Relaxed structures from a DFT study of these cases:
- a regular Ge-Ge bond with added F near the interface of nitrided GeO2 on Ge(001)
- a regular Ge-Ge bond near the interface of nitrided GeO2 on Ge(001)

They can include metastable forms and reference structures, such as a clean host or a free molecule. Learned potentials proposed many of the starting structures, and made any amorphous part.

A periodic cell (FGe125H4N8O56, net moment 1 μB), relaxed in HSE06:
194
Lattice="11.3532 0 0 0 11.3532 0 0.4159 -0.037 28.0251" pbc="T T T"
O 5.575 0.081 0.174
O 0.222 6.286 0.23
O 5.677 5.483 0.257
Ge 10.172 4.13 0.637
Ge 4.554 10.086 0.822
Ge 1.207 0.975 0.896
Ge 6.966 6.58 0.853
Ge 4.458 4.432 1.023
Ge 10.687 10.616 0.979
Ge 1.568 7.15 1.094
Ge 7.349 1.563 1.159
F 8.619 2.913 1.426
Ge 5.901 8.473 2.112
Ge 0.237 2.825 2.2
Ge 8.685 5.569 2.256
Ge 0.179 8.723 2.304
Ge 2.959 11.292 2.272
Ge 8.81 0.018 2.353
Ge 5.726 2.851 2.412
Ge 2.971 5.704 2.44
Ge 10.06 7.155 3.59
Ge 7.319 9.868 3.614
Ge 4.335 1.374 3.731
Ge 10.13 1.531 3.748
Ge 1.579 4.192 3.731
Ge 4.451 7.189 3.7
Ge 7.237 4.277 3.769
Ge 1.62 9.951 3.819
Ge 0.13 5.694 5.033
Ge 5.864 11.309 5.042
Ge 0.168 0.06 5.143
Ge 5.827 5.727 5.13
Ge 8.693 8.513 5.116
Ge 2.978 2.814 5.182
Ge 8.67 2.877 5.166
Ge 3.036 8.524 5.181
Ge 7.261 1.391 6.505
Ge 4.413 4.278 6.537
Ge 10.095 4.311 6.537
Ge 1.577 7.058 6.506
Ge 7.258 7.124 6.547
Ge 10.112 9.957 6.531
Ge 1.559 1.427 6.606
Ge 4.463 9.95 6.552
Ge 5.841 2.831 7.908
Ge 8.683 5.714 7.947
Ge 0.179 8.505 7.913
Ge 3.016 -0.003 7.954
Ge 8.682 0.008 7.951
Ge 0.139 2.874 7.976
Ge 2.983 5.669 7.966
Ge 5.847 8.524 7.983
Ge 4.423 1.427 9.344
Ge 7.251 4.272 9.315
Ge 10.073 1.444 9.399
Ge 1.574 4.259 9.396
Ge 4.408 7.094 9.395
Ge 10.113 7.12 9.355
Ge 1.611 9.894 9.351
Ge 7.277 9.948 9.374
Ge 0.179 11.315 10.736
Ge 5.84 0.017 10.752
Ge 3.006 2.817 10.772
Ge 8.632 2.906 10.78
Ge 0.166 5.707 10.778
Ge 5.85 5.654 10.774
Ge 3.002 8.508 10.841
Ge 8.693 8.521 10.77
Ge 1.61 1.348 12.159
Ge 7.182 1.491 12.167
Ge 4.43 4.22 12.186
Ge 10.057 4.345 12.185
Ge 7.282 7.093 12.179
Ge 4.479 9.947 12.211
Ge 10.124 9.912 12.183
Ge 1.567 7.07 12.258
Ge 8.665 0.073 13.44
Ge 11.464 2.8 13.422
Ge 3.073 -0.004 13.641
Ge 3.032 5.603 13.604
Ge 5.9 8.5 13.613
Ge 5.756 2.813 13.707
Ge 8.681 5.771 13.691
Ge 11.467 8.468 13.683
Ge 10.042 1.462 14.871
Ge 1.519 4.102 14.858
Ge 7.347 10.038 14.91
Ge 7.271 4.246 14.999
Ge 4.467 7.052 14.994
Ge 1.639 9.895 14.978
Ge 4.368 1.382 15.252
Ge 9.984 7.213 15.287
Ge 11.557 0.081 16.154
Ge 0.338 5.707 16.229
Ge 8.719 2.874 16.35
Ge 2.759 8.145 16.326
Ge 6.014 5.789 16.408
Ge 2.504 2.548 16.515
O 1.67 6.794 16.542
Ge 9.046 9.262 16.5
Ge 5.967 11.284 16.493
O 7.232 7.001 16.918
N 1.223 1.312 17.187
H 9.647 3.72 17.215
N 10.456 10.297 17.17
O 4.971 10.194 17.481
Ge 7.223 1.601 17.774
O 11.531 4.78 17.757
N 2.931 3.604 18.021
O 5.344 5.244 17.951
O 3.177 8.251 18.029
O 5.69 2.476 18.052
N 8.084 9.376 18.105
Ge 7.32 7.773 18.502
Ge 4.671 3.772 18.598
Ge 4.541 9.035 18.715
Ge 1.545 0.637 18.833
Ge 1.525 4.455 18.845
Ge 11.087 9.624 18.773
O 1.361 10.248 18.79
O 11.196 7.89 18.898
O 5.728 7.857 19.162
O 3.193 0.941 19.289
N 8.17 1.127 19.321
O 8.345 6.83 19.507
Ge 8.415 10.623 19.468
O 1.861 5.986 19.601
O 8.562 4.018 19.828
O 10.021 10.213 20.038
O 0.436 0.949 20.132
O 0.877 3.598 20.208
Ge 0.482 6.887 20.185
O 4.795 3.779 20.344
O 4.129 9.71 20.256
Ge 3.896 0.014 20.596
Ge 8.44 2.44 20.631
Ge 8.862 5.584 20.57
O 7.192 10.084 20.571
O 10.559 5.88 20.845
O 5.377 0.874 20.853
Ge 11.612 2.318 21.173
Ge 5.376 2.528 21.424
O 1.154 7.863 21.452
O 9.913 2.349 21.59
O 7.086 2.684 21.757
O 2.882 0.096 21.997
O 7.996 5.659 22.092
Ge 7.255 9.938 22.299
O 8.198 8.473 22.517
O 1.225 2.267 22.641
O 4.189 2.573 22.73
H 5.869 9.957 22.892
O 8.26 11.241 22.936
Ge 2.78 1.535 22.978
O 5.759 7.289 23.048
Ge 7.487 6.999 23.078
Ge 1.532 7.456 23.093
O 1.638 5.687 23.309
O 3.095 8.11 23.526
O 11.574 8.289 23.919
Ge 4.5 7.342 24.241
O 2.933 0.93 24.596
O 4.189 5.662 24.626
Ge 8.524 0.008 24.654
O 7.918 6.834 24.733
Ge 2.522 5.173 24.76
O 9.257 1.543 25.016
O 9.393 9.91 25.14
Ge 11.065 9.398 25.161
O 0.476 10.972 25.212
O 2.576 3.517 25.298
O 6.895 11.257 25.369
H 7.114 4.087 25.749
O 4.923 8.211 25.702
Ge 2.047 0.05 25.816
N 8.116 4.19 25.84
O 10.387 5.798 25.873
O 1.825 6.341 25.85
Ge 8.637 5.897 25.987
O 5 1.921 26.153
O 2.679 9.823 26.152
Ge 8.941 2.661 26.349
Ge 3.409 2.585 26.579
Ge 11.664 6.715 26.594
O 11.308 8.424 26.605
Ge 6.318 0.904 26.679
Ge 3.926 8.909 26.975
N 2.263 1.255 27.166
O 10.417 2.974 27.21
N 7.727 1.772 27.377
O 8.261 6.89 27.382
H 10.517 10.319 27.629
O 3.727 3.742 27.848
O 3.142 7.638 27.897

A periodic cell (FGe125H4N8O56, net moment 1 μB), relaxed in HSE06:
194
Lattice="11.3532 0 0 0 11.3532 0 0.4159 -0.037 28.0251" pbc="T T T"
F 9.327 4.918 0.106
O 5.475 0.121 0.176
O 5.702 5.508 0.241
O 0.233 6.3 0.249
Ge 9.741 3.305 0.739
Ge 7.001 6.599 0.807
Ge 4.541 10.082 0.777
Ge 1.233 0.962 0.874
Ge 4.499 4.452 1.013
Ge 10.674 10.646 0.979
Ge 7.696 1.955 1.104
Ge 1.566 7.169 1.069
Ge 5.926 8.504 2.081
Ge 0.246 2.795 2.229
Ge 8.806 0.141 2.311
Ge 0.193 8.756 2.29
Ge 2.983 11.292 2.268
Ge 5.851 2.909 2.357
Ge 2.997 5.744 2.405
Ge 8.581 5.671 2.461
Ge 10.092 7.222 3.631
Ge 7.334 9.942 3.563
Ge 4.41 1.408 3.651
Ge 1.572 4.271 3.696
Ge 4.475 7.219 3.682
Ge 10.155 1.519 3.799
Ge 1.626 9.978 3.823
Ge 7.19 4.294 3.884
Ge 5.879 11.341 5.025
Ge 2.995 2.835 5.099
Ge 0.137 5.735 5.054
Ge 8.689 8.589 5.104
Ge 0.196 0.072 5.182
Ge 8.695 2.892 5.198
Ge 5.798 5.786 5.188
Ge 3.055 8.55 5.168
Ge 7.265 1.408 6.513
Ge 4.381 4.295 6.531
Ge 1.599 7.092 6.511
Ge 7.276 7.18 6.55
Ge 4.479 9.979 6.538
Ge 10.113 9.987 6.549
Ge 1.602 1.466 6.588
Ge 10.111 4.341 6.552
Ge 3.037 0.024 7.946
Ge 5.834 2.855 7.897
Ge 8.692 5.751 7.946
Ge 0.186 8.53 7.915
Ge 8.685 0.035 7.966
Ge 0.167 2.9 7.97
Ge 2.98 5.689 7.977
Ge 5.855 8.561 7.986
Ge 4.434 1.447 9.346
Ge 7.252 4.3 9.3
Ge 1.622 9.922 9.343
Ge 10.091 1.471 9.393
Ge 1.58 4.28 9.408
Ge 4.419 7.116 9.39
Ge 10.124 7.143 9.36
Ge 7.285 9.97 9.386
Ge 0.188 11.334 10.732
Ge 5.848 0.038 10.757
Ge 3.014 2.833 10.774
Ge 8.638 2.93 10.765
Ge 0.17 5.726 10.784
Ge 5.857 5.673 10.771
Ge 3.008 8.527 10.833
Ge 8.7 8.539 10.774
Ge 1.616 1.363 12.158
Ge 7.193 1.51 12.161
Ge 4.441 4.236 12.185
Ge 10.059 4.36 12.181
Ge 7.29 7.104 12.178
Ge 10.134 9.93 12.18
Ge 4.484 9.961 12.207
Ge 1.576 7.088 12.255
Ge 8.674 0.089 13.435
Ge 11.465 2.81 13.418
Ge 3.077 0.006 13.637
Ge 3.039 5.616 13.6
Ge 5.904 8.511 13.608
Ge 5.763 2.822 13.703
Ge 8.682 5.778 13.691
Ge 11.473 8.48 13.679
Ge 10.048 1.471 14.872
Ge 1.527 4.108 14.851
Ge 7.356 10.046 14.899
Ge 7.278 4.247 14.999
Ge 4.475 7.061 14.99
Ge 1.646 9.904 14.973
Ge 4.374 1.386 15.248
Ge 9.99 7.217 15.277
Ge 11.56 0.083 16.151
Ge 0.343 5.711 16.218
Ge 2.764 8.153 16.32
Ge 8.722 2.873 16.355
Ge 6.018 5.787 16.4
Ge 2.506 2.548 16.51
O 1.673 6.804 16.523
Ge 9.052 9.261 16.488
Ge 5.97 11.281 16.484
O 7.243 6.993 16.903
N 1.224 1.315 17.183
H 9.648 3.722 17.22
N 10.46 10.294 17.161
O 4.974 10.178 17.458
O 11.536 4.78 17.742
Ge 7.224 1.591 17.773
O 5.346 5.239 17.94
O 5.69 2.471 18.032
N 2.935 3.603 18.014
O 3.173 8.252 18.023
N 8.091 9.363 18.09
Ge 7.324 7.762 18.49
Ge 4.675 3.767 18.59
Ge 4.545 9.028 18.703
Ge 1.548 0.631 18.827
Ge 1.525 4.45 18.835
Ge 11.088 9.617 18.767
O 1.361 10.242 18.775
O 11.197 7.883 18.893
O 5.726 7.839 19.134
O 3.2 0.93 19.272
N 8.159 1.105 19.321
O 8.339 6.808 19.493
Ge 8.41 10.602 19.462
O 1.858 5.978 19.596
O 8.562 3.989 19.804
O 10.019 10.204 20.03
O 0.446 0.931 20.133
O 0.864 3.579 20.18
Ge 0.476 6.875 20.182
O 4.138 9.704 20.244
O 4.807 3.769 20.334
O 7.179 10.019 20.534
Ge 3.9 0.008 20.584
Ge 8.441 2.421 20.626
Ge 8.857 5.556 20.551
O 5.384 0.863 20.837
O 10.553 5.856 20.823
Ge 11.612 2.306 21.165
Ge 5.382 2.516 21.415
O 1.141 7.841 21.456
O 9.914 2.33 21.581
O 7.091 2.669 21.754
O 2.883 0.093 21.981
O 7.986 5.6 22.067
Ge 7.195 9.84 22.262
O 8.167 8.399 22.511
O 1.231 2.269 22.628
O 4.193 2.564 22.717
H 5.793 9.852 22.815
O 8.174 11.14 22.921
Ge 2.782 1.53 22.966
O 5.732 7.234 22.997
Ge 7.457 6.923 23.069
Ge 1.524 7.443 23.1
O 1.619 5.675 23.331
O 3.097 8.086 23.507
O 11.594 8.325 23.909
Ge 4.498 7.307 24.217
O 2.931 0.928 24.582
O 4.185 5.633 24.612
Ge 8.472 11.251 24.63
O 7.794 6.697 24.733
O 9.22 1.452 24.848
Ge 2.516 5.163 24.777
O 9.393 9.845 25.139
H 7.387 4.027 25.225
Ge 11.082 9.39 25.183
O 0.459 10.985 25.244
O 2.586 3.508 25.32
O 6.884 11.202 25.423
N 8.288 4.133 25.673
O 10.421 5.946 25.723
O 4.927 8.19 25.669
Ge 2.047 0.055 25.806
O 1.848 6.33 25.879
Ge 8.688 5.859 25.964
O 5.037 1.93 26.133
O 2.694 9.826 26.105
Ge 8.987 2.551 26.186
Ge 3.453 2.581 26.58
Ge 11.678 6.715 26.619
O 11.383 8.445 26.63
Ge 6.337 0.902 26.721
Ge 3.93 8.903 26.931
O 10.479 2.642 27.11
N 2.298 1.249 27.163
N 7.789 1.762 27.321
O 8.245 6.9 27.318
H 10.51 10.322 27.633
O 3.761 3.712 27.88
O 3.155 7.654 27.888

A periodic cell (FGe125H4N8O56, charge -1), relaxed in HSE06:
194
Lattice="11.3532 0 0 0 11.3532 0 0.4159 -0.037 28.0251" pbc="T T T"
O 5.518 0.026 0.203
O 5.273 5.854 0.409
O 0.18 6.228 0.361
Ge 7.014 6.207 0.558
Ge 1.218 0.914 0.906
Ge 4.605 10.004 0.888
Ge 10.651 10.602 1.03
Ge 9.579 3.507 1.075
Ge 4.387 4.451 1.052
Ge 7.708 1.905 1.203
Ge 1.519 7.119 1.174
Ge 6.065 8.354 2.011
Ge 0.2 2.72 2.243
Ge 8.716 5.555 2.214
Ge 5.825 2.905 2.344
Ge 2.992 11.261 2.278
Ge 8.779 0.07 2.378
Ge 0.172 8.731 2.357
Ge 2.937 5.688 2.516
Ge 10.05 7.151 3.601
Ge 7.27 9.88 3.58
Ge 4.385 1.418 3.66
Ge 1.498 4.191 3.741
Ge 4.498 7.217 3.65
Ge 10.155 1.451 3.838
Ge 7.239 4.33 3.775
Ge 1.634 9.963 3.85
Ge 5.863 11.338 5.025
Ge 2.973 2.814 5.129
Ge 0.097 5.698 5.068
Ge 5.823 5.767 5.137
Ge 8.655 8.531 5.087
Ge 0.196 0.029 5.225
Ge 8.676 2.888 5.157
Ge 3.067 8.514 5.161
Ge 7.257 1.406 6.497
Ge 4.408 4.278 6.503
Ge 1.59 7.068 6.497
Ge 10.101 9.92 6.539
Ge 4.466 9.967 6.537
Ge 1.594 1.441 6.619
Ge 10.076 4.312 6.562
Ge 7.257 7.146 6.557
Ge 8.681 0.011 7.938
Ge 5.833 2.841 7.898
Ge 0.183 8.495 7.921
Ge 3.03 -0.001 7.962
Ge 0.151 2.884 7.977
Ge 2.994 5.67 7.951
Ge 8.669 5.727 7.959
Ge 5.848 8.55 7.983
Ge 4.432 1.432 9.346
Ge 7.237 4.283 9.316
Ge 10.08 1.446 9.389
Ge 1.584 4.271 9.394
Ge 4.409 7.106 9.385
Ge 10.111 7.121 9.361
Ge 1.609 9.904 9.351
Ge 7.281 9.964 9.379
Ge 0.181 11.324 10.74
Ge 5.848 0.032 10.76
Ge 3.011 2.822 10.769
Ge 8.632 2.911 10.768
Ge 0.167 5.713 10.775
Ge 5.846 5.67 10.776
Ge 3.001 8.516 10.837
Ge 8.698 8.534 10.772
Ge 1.613 1.36 12.162
Ge 7.188 1.505 12.173
Ge 4.431 4.227 12.184
Ge 10.058 4.349 12.178
Ge 7.282 7.108 12.178
Ge 10.128 9.923 12.191
Ge 4.481 9.957 12.208
Ge 1.557 7.084 12.25
Ge 8.666 0.082 13.446
Ge 11.466 2.811 13.428
Ge 3.079 0.007 13.643
Ge 3.013 5.606 13.579
Ge 5.897 8.51 13.617
Ge 5.762 2.83 13.713
Ge 8.685 5.786 13.684
Ge 11.476 8.484 13.694
Ge 10.045 1.471 14.874
Ge 1.522 4.118 14.865
Ge 7.349 10.046 14.917
Ge 7.277 4.271 15.002
Ge 4.436 7.049 14.962
Ge 1.655 9.91 14.994
Ge 4.373 1.391 15.257
Ge 9.988 7.223 15.287
Ge 11.566 0.097 16.161
Ge 0.346 5.727 16.235
Ge 8.729 2.897 16.344
Ge 2.776 8.153 16.343
Ge 5.979 5.811 16.38
Ge 2.513 2.564 16.522
Ge 9.06 9.28 16.503
Ge 5.977 11.298 16.503
O 1.643 6.845 16.591
O 7.094 7.139 16.831
N 1.226 1.332 17.195
H 9.662 3.741 17.204
N 10.473 10.304 17.176
O 5.011 10.204 17.516
Ge 7.235 1.626 17.766
O 11.538 4.787 17.755
O 5.349 5.278 17.948
O 5.707 2.513 18.047
N 2.94 3.623 18.03
O 3.255 8.221 18.034
N 8.103 9.389 18.113
Ge 7.324 7.783 18.455
Ge 4.683 3.801 18.604
Ge 4.586 9.04 18.747
Ge 1.562 0.645 18.834
Ge 11.101 9.636 18.785
O 1.379 10.255 18.781
Ge 1.524 4.462 18.851
O 11.221 7.909 18.943
O 8.423 6.691 19.204
O 5.795 7.895 19.249
O 3.217 0.946 19.262
N 8.201 1.143 19.294
Ge 8.424 10.642 19.468
O 1.858 5.985 19.621
O 8.611 3.978 19.764
O 10.03 10.235 20.041
O 0.469 0.946 20.148
O 0.841 3.604 20.195
Ge 0.49 6.892 20.228
O 4.811 3.807 20.349
O 4.134 9.731 20.268
Ge 8.855 5.579 20.446
Ge 3.914 0.042 20.591
Ge 8.462 2.436 20.614
O 7.18 10.203 20.583
O 5.388 0.913 20.836
O 10.521 5.912 20.848
Ge 11.625 2.317 21.185
Ge 5.391 2.556 21.434
O 1.192 7.82 21.508
O 9.922 2.342 21.595
O 7.111 2.702 21.745
O 7.821 5.698 21.845
O 2.886 0.133 21.975
O 8.178 8.476 22.343
Ge 7.265 9.97 22.306
O 1.244 2.289 22.646
O 4.204 2.583 22.738
H 5.88 9.956 22.902
Ge 2.794 1.544 23.002
Ge 7.553 6.999 22.982
O 8.289 11.216 23.01
O 5.854 7.273 23.233
Ge 1.573 7.408 23.154
O 1.649 5.641 23.369
O 3.154 8.04 23.559
O 11.627 8.266 23.953
Ge 4.526 7.278 24.35
H 8.273 3.899 24.376
O 8.494 6.723 24.378
O 2.931 0.877 24.587
O 4.2 5.59 24.65
Ge 8.569 11.307 24.738
Ge 2.534 5.105 24.817
O 9.389 1.45 25.091
Ge 11.085 9.314 25.233
O 9.411 9.821 25.168
O 2.619 3.434 25.298
O 0.484 10.896 25.29
N 8.224 4.05 25.378
O 6.945 11.254 25.446
Ge 2.069 0.003 25.834
Ge 8.714 5.746 25.787
O 4.923 8.111 25.824
O 1.849 6.228 25.946
O 10.453 5.677 25.985
O 2.78 9.807 26.11
O 5.021 1.861 26.224
Ge 8.927 2.662 26.314
Ge 3.437 2.533 26.62
Ge 11.693 6.61 26.712
O 11.331 8.329 26.661
Ge 6.367 0.88 26.793
O 8.03 6.77 27.035
Ge 3.915 8.866 27.064
N 2.252 1.219 27.177
O 10.27 3.183 27.336
N 7.82 1.73 27.41
H 10.505 10.248 27.681
O 3.676 3.699 27.894
O 2.947 7.672 27.896
F 7.765 4.4 28.013

A periodic cell (FGe125H4N8O56, charge -1), relaxed in HSE06:
194
Lattice="11.3532 0 0 0 11.3532 0 0.4159 -0.037 28.0251" pbc="T T T"
O 3.082 3.417 0.075
O 5.516 11.331 0.283
O 0.137 6.202 0.458
Ge 1.16 0.915 0.892
Ge 4.382 4.19 1.026
F 7.857 6.396 0.999
Ge 4.567 9.984 1.001
Ge 10.629 10.579 1.042
Ge 9.584 3.475 1.069
Ge 1.565 7.112 1.066
Ge 7.688 1.901 1.258
Ge 6.121 8.363 2.057
Ge 8.801 5.521 2.224
Ge 0.197 2.725 2.272
Ge 0.239 8.728 2.324
Ge 2.953 11.307 2.297
Ge 8.773 0.057 2.415
Ge 3.056 5.723 2.398
Ge 5.81 2.835 2.46
Ge 10.102 7.174 3.591
Ge 1.567 4.25 3.669
Ge 4.51 7.271 3.66
Ge 7.213 9.935 3.651
Ge 4.366 1.378 3.754
Ge 7.214 4.37 3.774
Ge 10.144 1.461 3.859
Ge 1.623 9.988 3.866
Ge 5.867 0.012 5.13
Ge 2.968 2.854 5.135
Ge 0.148 5.717 5.052
Ge 5.812 5.807 5.15
Ge 8.666 8.561 5.075
Ge 0.181 0.041 5.247
Ge 8.669 2.92 5.16
Ge 3.05 8.528 5.174
Ge 7.251 1.466 6.547
Ge 4.407 4.309 6.518
Ge 10.104 4.33 6.545
Ge 1.585 7.098 6.525
Ge 1.592 1.465 6.621
Ge 7.275 7.168 6.557
Ge 10.09 9.936 6.561
Ge 4.459 9.959 6.574
Ge 5.827 2.89 7.936
Ge 0.173 8.52 7.945
Ge 3.027 0.017 7.973
Ge 8.677 0.038 7.958
Ge 0.15 2.897 7.986
Ge 2.994 5.696 7.969
Ge 8.687 5.742 7.95
Ge 5.857 8.552 8.005
Ge 7.248 4.318 9.334
Ge 4.428 1.451 9.358
Ge 10.081 1.464 9.407
Ge 1.582 4.287 9.404
Ge 4.415 7.118 9.409
Ge 10.103 7.139 9.374
Ge 1.605 9.928 9.368
Ge 7.278 9.983 9.396
Ge 0.179 -0.011 10.762
Ge 5.843 0.049 10.774
Ge 3.006 2.834 10.781
Ge 8.631 2.93 10.783
Ge 5.854 5.69 10.801
Ge 11.511 5.728 10.781
Ge 3.003 8.537 10.848
Ge 8.692 8.55 10.792
Ge 1.611 1.377 12.183
Ge 7.187 1.519 12.185
Ge 4.436 4.233 12.191
Ge 10.056 4.367 12.194
Ge 1.548 7.101 12.248
Ge 7.279 7.128 12.205
Ge 10.127 9.938 12.208
Ge 4.48 9.973 12.224
Ge 11.461 2.828 13.444
Ge 8.66 0.093 13.462
Ge 2.998 5.612 13.564
Ge 5.888 8.523 13.637
Ge 3.078 0.02 13.66
Ge 5.766 2.841 13.73
Ge 8.683 5.8 13.704
Ge 11.477 8.496 13.708
Ge 10.041 1.484 14.887
Ge 1.526 4.132 14.875
Ge 4.41 7.046 14.948
Ge 7.346 10.054 14.936
Ge 7.281 4.278 15.025
Ge 1.661 9.916 15.012
Ge 4.379 1.398 15.273
Ge 9.99 7.233 15.302
Ge 11.569 0.11 16.165
Ge 0.349 5.74 16.246
Ge 8.73 2.901 16.371
Ge 5.945 5.814 16.37
Ge 2.782 8.152 16.361
Ge 2.52 2.573 16.53
Ge 9.068 9.296 16.518
Ge 5.979 11.302 16.523
O 1.627 6.868 16.636
O 6.979 7.223 16.773
N 1.237 1.338 17.201
H 9.669 3.745 17.222
N 10.475 10.327 17.19
O 5.039 10.211 17.563
Ge 7.241 1.618 17.79
O 11.534 4.783 17.755
O 5.338 5.281 17.952
O 3.302 8.197 18.043
O 5.721 2.519 18.076
N 2.936 3.612 18.056
N 8.126 9.373 18.139
Ge 7.332 7.761 18.412
Ge 4.684 3.803 18.62
Ge 1.592 0.638 18.829
Ge 4.624 9.018 18.768
Ge 11.11 9.65 18.787
O 1.395 10.25 18.78
Ge 1.51 4.45 18.86
O 8.458 6.562 18.945
O 11.214 7.92 18.932
O 3.25 0.925 19.253
N 8.187 1.11 19.326
O 5.844 7.886 19.285
Ge 8.429 10.614 19.506
O 1.837 5.975 19.628
O 8.653 3.931 19.75
O 10.049 10.234 20.061
O 0.509 0.945 20.151
O 0.777 3.626 20.204
Ge 0.467 6.892 20.21
Ge 8.828 5.582 20.322
O 4.158 9.712 20.287
O 4.803 3.789 20.368
Ge 3.936 0.028 20.59
Ge 8.477 2.413 20.626
O 7.223 10.128 20.644
O 5.416 0.893 20.845
O 10.457 5.967 20.832
Ge 11.634 2.307 21.191
Ge 5.406 2.539 21.44
O 7.607 5.854 21.528
O 1.205 7.812 21.48
O 9.931 2.291 21.615
O 7.127 2.709 21.754
O 2.898 0.134 21.965
Ge 7.191 9.955 22.373
O 1.267 2.301 22.643
O 8.076 8.47 22.6
O 4.237 2.549 22.761
Ge 7.51 6.88 22.939
H 5.766 9.958 22.879
Ge 2.806 1.534 23.01
Ge 1.645 7.398 23.104
O 8.208 11.18 23.115
O 1.854 5.655 23.36
O 5.818 6.942 23.369
O 3.206 8.085 23.504
O 8.719 6.231 23.992
O 11.655 8.128 23.953
H 8.305 3.583 24.294
Ge 4.506 7.349 24.433
O 2.875 0.822 24.581
Ge 8.561 11.137 24.832
Ge 2.426 5.077 24.938
O 3.943 5.889 25.219
Ge 11.084 9.18 25.213
O 9.385 9.62 25.175
O 0.425 10.786 25.186
O 9.477 1.201 25.258
O 2.808 3.403 25.258
N 8.318 3.803 25.281
Ge 8.464 5.569 25.585
O 6.966 11.15 25.591
O 4.93 8.409 25.748
Ge 1.963 11.312 25.803
O 1.055 5.467 25.9
O 7.11 6.472 26.162
O 2.646 9.782 26.192
O 4.962 1.734 26.268
Ge 8.965 2.504 26.333
Ge 3.382 2.428 26.64
O 11.371 8.207 26.638
O 9.758 5.914 26.69
Ge 11.377 6.465 26.849
Ge 6.342 0.835 26.874
N 2.106 1.185 27.129
Ge 3.855 8.891 27.101
O 10.266 3.14 27.335
N 7.735 1.809 27.47
Ge 6.073 6.583 27.6
O 2.868 7.502 27.611
H 10.499 10.195 27.688
O 5.944 4.813 27.901
